Simulation summary

1. Sr2PdAg (space group P4/mmm): HSE06 hybrid DFT formation energy -0.44 eV per atom
2. ordered MoS0.25Se1.25Te0.5 (space group Pm): r²SCAN+SOC (remark: doubtful: it includes the strain energy of another functional's geometry) formation energy -0.63 eV per atom
3. Ta2MoLi (space group P4/mmm): SG4 formation energy 0.25 eV per atom
4. CsRb2P (space group Fm-3m): DFT (PBEsol) formation energy -0.14 eV per atom
5. RbRhTe2 (space group P-3m1): LAK (remark: doubtful: it includes the strain energy of another functional's geometry) formation energy -0.71 eV per atom
6. Sr2TiPtO6 (space group I4/m): HSE06 hybrid DFT formation energy -2.42 eV per atom
7. HfVSe2Te2 (space group P2/m): LAK (remark: doubtful: it includes the strain energy of another functional's geometry) formation energy -0.84 eV per atom
8. Sc2S (space group P6_3mc): optB88-vdW (remark: doubtful: it includes the strain energy of another functional's geometry) formation energy -1.42 eV per atom
9. TaRh3Zn2 (space group P4/mmm): DFT (PBEsol) formation energy -0.50 eV per atom
10. Cd3Zn3S2Te4 (space group Cm): DFT-LDA (remark: doubtful: it includes the strain energy of another functional's geometry) formation energy -0.44 eV per atom
11. Co2PdAl3 (space group P4/mmm): r2SCAN meta-GGA formation energy -0.64 eV per atom
12. aluminium antimonate (AlSbO4) (space group P2_1): HSE06 hybrid DFT formation energy -1.93 eV per atom
13. Ru7Al (space group Fm-3m): HSE06 hybrid DFT formation energy 0.05 eV per atom
14. HfTiSi (space group I4/mmm): GAM formation energy -0.88 eV per atom
15. ordered TaMoGe0.5Si0.5 (space group P4mm): DFT (PBEsol) formation energy -0.28 eV per atom
16. Zr2CrFe3 (space group R-3m): DFT (PBEsol) (remark: not the ground state) formation energy -0.23 eV per atom